Simulation summary

compound & symmetry & case & method & result \\
\hline
Co1 Ga4 Ir1 Sc2 & Amm2 & biaxially strained by +1% in the (001) plane & SevenNet-0 (machine-learned potential) & energy relative to the unstrained structure 1.649 meV atom⁻¹; average in-plane stress (tensile positive) 1.599 GPa \\
Ag8 Au1 & I4/mmm & biaxially strained by +1% in the (001) plane & GFN1-xTB (tight binding) & energy relative to the unstrained structure 0.591 meV atom⁻¹; average in-plane stress (tensile positive) 0.521 GPa \\
scandium disilicide & Cmcm & strained +3% in shear between [010] and [100] & PET-MAD-S 1.6 (machine-learned potential) & energy relative to the unstrained structure 4.695 meV atom⁻¹; shear stress τ 2.919 GPa \\
tricalcium divanadate & C2/m & uniaxially strained by -2.25% along [010], zero transverse strain & r²SCAN & energy relative to the unstrained structure 3.664 meV atom⁻¹; tension-positive uniaxial stress -3.629 GPa \\